Simulation summary

## clean Si(100)-p(2×2) with buckled dimers, recoil ejection of Si from the surface, kick along the outward normal to the Si atom, which has 4 Si-Si bonds to the surface and lies 1.46 Å below the highest atom, 1.18 nm² cell at 0 K
r2SCAN+rVV10 on r2SCAN geometries results
remark: the same calculation in r2SCAN missed its lab check on differences between elements' cohesive energies
frozen-atom removal energy (to take neutral Si far away with every atom frozen): 8.23 eV